DFT results

| Compound | Symmetry | Case | Functional | E_form [eV atom⁻¹] | lab value |
|---|---|---|---|---|---|
| CaSrF4 | R-3m | - | r2SCAN | -4.23 | - |
| Fe6ScGe6 | P6/mmm | - | r2SCAN | -0.21 | - |
| LiRhSe2 | P-3m1 | - | optB86b-vdW | -0.74 | - |
| InSc2KS4 | R-3m | - | r2SCAN+rVV10 | -1.79 | - |
| Ga2CuLiSe4 | I-4 | - | r2SCANh | -0.86 | - |
| ytterbium dichloride (YbCl2) | P63mc | - | r2SCAN+rVV10 | -2.66 | YbCl2 (Pbca): formation enthalpy = -191.1 kcal/mol (298 K) |
| Ga2Ag3Mg | P-3m1 | - | PBE | -0.09 | - |
| MnFeO3(OH) | P21 | - | r2SCAN+U | -1.58 | - |
| cobalt(II) pyroarsenate (Co2As2O7) | P-31m | - | PBE+U | -1.46 | - |
| LuScCl3 | C2/m | - | HSEsol | -1.95 | - |
| Tm4Rh7Sn6 | Im-3m | - | PBE | -0.80 | - |
| TaZrTe | P4/nmm | without spin polarization | r2SCAN+rVV10 | -0.56 | - |